Computed values

Task: estimate the r2SCAN+rVV10 result for cubic lutetium tin telluride (Lu2SnTe4) in Fd-3m, cubic.
Answer: magnetization M 0.00 μ_B/atom

Q: What does DFT-r2SCAN give for TaO2Cl in P21/c?
A: The magnetization M is 0.00 μ_B/atom.

Q: What does DFT-r2SCAN give for triclinic Mo3Se2I2 in P1, triclinic?
A: The magnetization M is 0.00 μ_B/atom.

Q: What does DFT-r2SCAN give for tetragonal intermetallic Ba2Hg in I4/mmm, tetragonal?
A: The magnetization M is 0.00 μ_B/atom.